First-principles data

Q: What does harmonic transition-state theory on r2SCAN+rVV10//rev-vdW-DF2 give for the reaction chain-C6* → CCCCC* + C* on Si-terminated PtSi(011) (axes b < a < c) (chain-C6: a chain of bare carbon atoms) (remark: the same calculation in rev-vdW-DF2 missed its lab check on barriers)?
A: The log10 of the forward rate constant in s⁻¹ (200 °C) is -15.2, the log10 of the forward rate constant in s⁻¹ (300 °C) is -10.4, the log10 of the forward rate constant in s⁻¹ (400 °C) is -7.1 and the log10 of the backward rate constant in s⁻¹ (300 °C, per site at unit coverages) is 3.2.

Q: What does r2SCAN+rVV10 give for a single Hf adatom on Co(0001) (remark: this method missed its lab check on barriers)?
A: The hopping diffusion barrier in the easiest direction is 0.162 eV.

Task: estimate the r2SCAN+rVV10 result for the polar Pca2₁ phase of Hf0.5Zr0.5O2 with 6.25 cat.% Sc and compensating vacancies on 1.56% of O sites ((001) thin film under -1% biaxial strain, one quasirandom Hf15Zr15Sc2O63 supercell).
Answer: density 8.075 g/cm³ and effective polar phonon frequency 318 cm-1

Task: estimate the optB88-vdW//rev-vdW-DF2 result for acac(ads) + HCOOH(ads) → Hacac(ads) + HCOO(ads) on Rh(111) (Hacac: acetylacetone (enol), acac: acetylacetonate) (remark: not checked against measurements).
Answer: reaction energy (each species adsorbed separately) -0.51 eV

Q: What does RPBE-D3//r2SCAN+rVV10 give for SiF4 adsorbed on a bare anatase TiO2(101) slab (molecular adsorption, coverage 0.86 nm⁻²) (remark: not checked against measurements; at best metastable, as a reacted form is lower in r2SCAN+rVV10)?
A: The adsorption energy (negative if bound) is -0.21 eV.

Q: What does rev-vdW-DF2 give for the CH3CH(CH3)OH(a) → CH3CH(CH3)O(a) + H(a) step on the C49-TiSi2(021) slab terminated by Si (bulk cell with a < c < b) (remark: not checked against measurements)?
A: The reaction energy (each species adsorbed separately) is -1.45 eV.

Task: estimate the HSE06 on r2SCAN geometries result for an In atom (bonded to 5 O; to 4 O without the defect; 3.39 Å from the defect) at an O vacancy (charge +2; the missing O was bonded to 1 In, 1 Ga and 2 Zn; nearest metals Zn at 2.6 Å, Zn at 2.9 Å, Ga at 3.1 Å, In at 3.1 Å and In at 3.4 Å) in non-crystalline In–Ga–Zn oxide with [In]:[Ga]:[Zn] = 3:1:2 (remark: such values missed their lab check, which had only other elements; a learned potential made the glass; includes a lasting rearrangement of the glass).
Answer: quadrupole coupling C_Q of ¹¹⁵In 294 MHz

Q: What does HSE06 ΔSCF on r2SCAN geometries give for a Ga atom (neighbours O at 1.85, 1.85 and 1.85 Å; H at 1.65 Å; nearest metal Zn at 3.03 Å; 1.65 Å from the defect) at an O vacancy holding one H (charge +1; as H on metal; the missing O was bonded to 2 Ga and 1 Zn; nearest metals Ga at 1.8 Å, Zn at 1.8 Å, Ga at 2.9 Å, Zn at 3.8 Å and Ga at 3.9 Å) in amorphous InGaZnO4 (remark: not checked against measurements; a learned potential made the glass; without the cell's charged background, about 0.2 eV higher per unit of positive charge)?
A: The core-level Ga 2p binding-energy shift (relative to its element's mean in the defect-free film) is 0.59 eV.

Q: What does r2SCAN-D4//ωB97X-D3(BJ) give for the gas-phase dissociation SeH(OEt) → SeH + OEt (remark: not checked against measurements; a structure keeps a stray imaginary mode)?
A: The bond dissociation energy at 0 K is 1.96 eV.

Q: What does r2SCAN with half a core hole give for an O atom (neighbours Zn at 1.92 Å (which has 4 O), Zn at 1.97 Å (5 O), Zn at 1.98 Å (5 O), In at 2.13 Å (6 O)) in amorphous In-Ga-Zn oxide (In:Ga:Zn = 3:1:1) (defect-free, quenched sample 3, rearranged to a lower form, 1 eV broadening, energy scale calibrated to ZnO's measured peak) (remark: such values missed their lab check; a learned potential made the glass)?
A: The onset of the O K-edge absorption (where the cross-section reaches 0.25 Mb) is 532.25 eV, the centroid of the O K-edge absorption (over 528 to 548 eV) is 538.89 eV, the peak energy of the O K-edge absorption (1st of 2 peaks) is 535.4 eV and the peak energy of the O K-edge absorption (2nd of 2 peaks) is 539.2 eV.

Task: estimate the a collision-limit estimate on PBE0-D3(BJ) result for the gas-phase reaction GeBr3 → GeBr2 + Br (remark: not checked against measurements).
Answer: log10 of an upper bound on the high-pressure rate constant in s⁻¹ (200 °C) -0.7, log10 of an upper bound on the high-pressure rate constant in s⁻¹ (300 °C) 2.2 and log10 of an upper bound on the high-pressure rate constant in s⁻¹ (400 °C) 4.3

Task: estimate the r2SCAN result for the Σ43 (335)[1-10] symmetric tilt grain boundary in diamond-cubic Si (remark: may depend on the cell's size).
Answer: radius of the largest interstitial hole, to the nearest nucleus 2.80 Å

Task: estimate the HSE06 result for hafnium palladium hydride (Hf2PdH2) (I4/mmm, tetragonal) (structure optimized with r2SCAN).
Answer: ballistic conductance per area (across the (001) plane) 0.806 ×10¹⁵ S/m², ballistic conductance per area (across the (100) plane) 0.811 ×10¹⁵ S/m², ballistic conductance per area (across the (110) plane) 0.803 ×10¹⁵ S/m², ballistic conductance per area (across the (101) plane) 0.828 ×10¹⁵ S/m² and ballistic conductance per area (across the (111) plane) 0.817 ×10¹⁵ S/m²

Task: estimate the HSE06 result for polar orthorhombic (Pca21) ZrO2 with La on 12.5% of the cation sites, Ti on 6.25% of the cation sites and compensating vacancies on 3.12% of the O sites (stress-free, one quasi-random Zr26La4Ti2O62 cell, single domain, axis 1 the long one and 3 along the polarization as counted from fluorite) (remark: not checked against measurements; the polar phase is strongly distorted).
Answer: elastic constant C44 34 GPa, elastic constant C55 49 GPa and elastic constant C66 62 GPa

Q: What does PBEsol on rescaled r2SCAN geometries give for N_i migration in dipalladium silicide (Pd2Si) (P-62m, hexagonal) (remark: not checked against measurements)?
A: The migration barrier for diffusion in three dimensions (without zero-point energy) is 1.69 eV and the migration barrier for diffusion in three dimensions (with zero-point energy from r2SCAN) is 1.70 eV.

Q: What does r2SCAN on r2SCAN+rVV10 geometries give for the reaction Si-O + H2O → Si-OH + H-O of one molecule with one Si-O bond in non-crystalline SiO2 with 1 mol of OH per 6 mol of Si (simulation cell Si36O75H6) (one typical bond, r = 1.62 Å, θ(Si–O–Si) = 131°, nearest neighbors of attacked Si: 4 O, of leaving O: 2 Si) (remark: not checked against measurements; the glass is a bond-switching model)?
A: The energy of the molecule beside the bond before it reacts (relative to the free gas and the empty glass) is -0.10 eV.

Task: estimate the a collision-limit estimate on PBE0-D3(BJ) with Lindemann falloff result for the gas-phase reaction MoHCp(CO)3 → MoHCp(CO)2 + CO (remark: not checked against measurements; a ground state's spin is unsure).
Answer: log10 of an upper bound on the rate constant in s⁻¹ (300 °C, in 100 Pa of N2) -3.2

Q: What does one-shot HSE06 on r2SCAN+rVV10 orbitals and geometries give for a free-standing (001) film of 6 cation layers cut from monoclinic (P21/c) HfO2 (with 1 HCl taken up on each face per 26 Å² cell) (remark: this method missed its lab check; sensitive to the arrangement of H; the k-mesh can miss a band edge)?
A: The ionisation energy (from the bulk band edge, mean of both faces) is 8.64 eV.

Task: estimate the PBEsol result for OsO2 (Pa-3) (r2SCAN structure).
Answer: ballistic conductance per area (across the (001) plane) 0.509 ×10¹⁵ S/m², ballistic conductance per area (across the (110) plane) 0.503 ×10¹⁵ S/m² and ballistic conductance per area (across the (111) plane) 0.499 ×10¹⁵ S/m²

Q: What does PBEsol give for the band of the torsion of OH bonded to Ge (the higher in wavenumber of 2 such; one mode per cell) at the reacting site after the step O-H* + SiMe3(NMe2) → O-SiMe3* + HNMe2 on dimerized Ge(100)-(2×1) slab with one Ge–OH and one Ge–H bond per dimer (all Ge–OH on the same side of the row) (lateral cell size 1.3 nm²) (remark: not checked against measurements; the product may have lower forms; rough, from few k-points)?
A: The infrared intensity (per cell, summed over both in-plane directions) is 71 km/mol.

Task: estimate the harmonic transition-state theory on RPBE//rev-vdW-DF2 result for the reaction TiBr4* + AlI3* → AlBrI3* + TiBr3* on Al-terminated γ-TiAl(110) (remark: may include the slab's own magnetism; no saddle, as the path falls straight to the products; a reactant or product has no intact minimum).
Answer: log10 of the backward rate constant in s⁻¹ (300 °C, per site at unit coverages) 8.2

Q: What does PBEsol + harmonic transition-state theory on rescaled r2SCAN geometries and vibrations give for C_i migration in ruthenium monosilicide (RuSi) (Pm-3m, cubic) (p(CH4) = p(H2) = 1 bar, assuming a dilute solution and no compound formation) (remark: not checked against measurements)?
A: The log10 of the permeability in atoms/(m s) (100 °C) is -52.0, the log10 of the permeability in atoms/(m s) (400 °C) is -16.3 and the log10 of the permeability in atoms/(m s) (800 °C) is 0.4.

Task: estimate the ωB97M-V//ωB97X-D3(BJ) result for OAc⁻ formation from gaseous Pt(OAc)2 by electron-induced ion-pair dissociation, leaving Pt(OAc)⁺ (remark: not checked against measurements).
Answer: thermochemical threshold energy at 0 K 9.60 eV

Task: estimate the r2SCAN-D4//ωB97X-D3(BJ) result for the gas-phase dissociative ionization e⁻ + InBr3(NHMe2) → InBr2(NHMe2)⁺ + Br + 2 e⁻ (remark: not checked against measurements).
Answer: thermochemical threshold energy at 0 K 10.16 eV

Q: What does RPBE on rescaled rev-vdW-DF2 geometries give for the inward O diffusion step at the Al3Sc(111) surface terminated by Al and Sc (O overlayer of areal density 10.3 nm⁻² (9 atoms per cell), most weakly held atom penetrating from its optimal site no more than 2.15 Å beneath the surface to its optimal site 2.15 to 4.3 Å beneath it, remainder left adsorbed) (remark: not checked against measurements; the layer reconstructs the surface, and other reconstructions may be lower)?
A: The overall barrier (without zero-point energy) is 1.84 eV.

Q: What does r2SCAN give for Ni-doped Σ3 (112)[1-10] symmetric tilt grain boundary of fcc Cu (one Cu atom replaced by solute per 0.63 nm² of GB, 2.5 Å from the boundary plane) (remark: this method missed its lab check)?
A: The segregation energy from a substitutional site in bulk Cu (negative if bound) is 0.05 eV.

Task: estimate the transition-state theory on rev-vdW-DF2//r2SCAN+rVV10 (no better than guessing on published processes) result for the initial uptake of (cyclopentadienyl)tris(dimethylamido)hafnium after the inhibitor pyridine (100 Pa; a layer with a one-molecule gap in each cell wherever it stays) on clean Cu(111) surface versus an a-SiO2 surface with 4.1 OH groups per nm² (P_prec = 10 Pa) (remark: this method missed its lab check on sticking probabilities; first steps on ideal surfaces, not a film's selectivity; one patch of a glass that a learned potential made; the slab has a lower form; this approach missed its lab check on selectivity; uptake on Cu(111) is rough).
Answer: log10 of the uptake rate on Cu(111) over that on SiO2 (150 °C) -1.6, log10 of the uptake rate on Cu(111) over that on SiO2 (250 °C) -2.5 and log10 of the uptake rate on Cu(111) over that on SiO2 (350 °C) -3.1

Q: What does HISS give for O_i defect in amorphous In-Ga oxide, cation ratio In:Ga = 1:2 (local structure when q = 0: peroxide unit, O–Ga/O–In = 1.95/2.20 Å for one O and 2.02/2.17 Å for the other) (remark: a learned potential made the glass; not checked against measurements, and a related check on crystals missed; one site in one model)?
A: The transition level below conduction band (0/-2) is 1.52 eV and the transition level above valence band (0/-2) is 2.36 eV.

Q: What does r2SCAN+rVV10 on rev-vdW-DF2 geometries give for an ordered monolayer of the thiol C12H10S (R-SH → RS* + ½ H2, R = biphenyl-4-yl) on bare Ag(111) substrate (1-molecule cell, 3.47 molecules/nm²) (remark: not checked against measurements; without the metal adatoms that real thiolates bind)?
A: The reaction energy per molecule (from the uncoated surface and the gas, negative if favourable) is -1.63 eV.

Q: What does HISS give for interstitial H in amorphous In-Ga oxide (In:Ga = 1:1) (180-atom sample no. 2) (remark: a learned potential made the glass; not checked against measurements)?
A: The transition level below conduction band (+1/-1, between each charge's most stable site, counting only the hydride at -1) is -0.78 eV and the transition level below conduction band (+1/-1, between each charge's most stable site) is -0.69 eV.

Q: What does r2SCAN+rVV10//rev-vdW-DF2 give for the dissociation step *CNC(CH2)NC → *CH2CNC + *CN on the (100) facet of CoSi terminated by both Co and Si (remark: not checked against measurements; the slab's lower magnetic state isn't used)?
A: The reaction energy (each species adsorbed separately) is -0.30 eV.

Q: What does r2SCAN ΔSCF on r2SCAN+rVV10 geometries give for an Al atom (bonded to O and 2 C, and to O of the surface) of intact adsorbed AlMe2(OiPr) on dried amorphous SiO2 substrate with exposed, strained silicon sites and 1.4 × 10¹⁴ free OH groups per cm² (surface concentration Γ = 0.69 nm⁻²) (remark: its lab check passed, but had no case like this; one small patch, and a learned potential made the glass; the surface is metastable, as it has a lower form; its calibration, in a metal, may not carry over; at best metastable, as a reacted form is lower)?
A: The core-level Al 2p3/2 binding energy (from the vacuum level of the adsorbate-free surface, calibrated to one measured line) is 79.82 eV.